DFT results

## AlMgLaTe4 (I-4)
r2SCAN+rVV10 results
formation energy: -1.09 eV per atom